First-principles data

- La$_2$MgAg$_3$Al$_4$ [P$\bar{4}$m2]: r²SCAN V/N 21.9 Å^3/atom
- Cs3Br2F [Cmcm]: r2SCAN+rVV10 first-neighbor distance r(Cs–F) 2.77 Å, first-neighbor distance r(Cs–Br) 3.63 Å